formula, symmetry, method, ⟨d⟩ from the Ca site to its 10 NNs [Å]
KRbCaZn2Se4, No. 8, r²SCAN, 3.176